Computed values

| Formula | Case | Functional | Remark | ΔE_ads before reaction (negative if bound) [eV] | E_rxn at the most stable site found (separated products vs. separated reactants) [eV] | Reaction energy to the adsorbed product state, referenced to the separated reactants, before desorption [eV] |
|---|---|---|---|---|---|---|
| α-cristobalite SiO2(101) with 4.9 single Si-OH groups per nm² | reaction O-Co(C5H5)* + N2H4 → O-Co(NHNH2)* + CpH (co-reactant's ligand exchange; following O-H* + CoCp2 → O-Co(C5H5)* + CpH; the grafted Co is bonded to one O and one OH of the surface), periodic surface cell, 1.63 nm² | RPBE//r2SCAN+rVV10 | not checked against measurements; its electronic state is in doubt; the reference surface isn't in its lowest form | -0.99 | 1.15 | -0.30 |